DFT results

* (0001)-oriented trigonal Te surface [P3<sub>1</sub>21], 18.0 Å thick layer: PBEsol film thickness (nucleus to nucleus) 15.35 Å